reaction Ru(Me-amd)2(CO)2* → Ru(Me-amd)2(CO)* + CO* on Ru(0001) precovered with 5.0 H per nm², 1.59 nm² cell, Me-amd: N,N'-dimethylacetamidinate by rev-vdW-DF2 (remark: the search may have missed a lower arrangement of the layer) => Ru-C distance in the transition state (breaking bond) 2.46 Å, magnitude of the transition state's imaginary frequency (rigid slab) 125 cm-1, net Bader charge on the adsorbate in the transition state -0.82 e, zero-point correction to the forward barrier 0.00 eV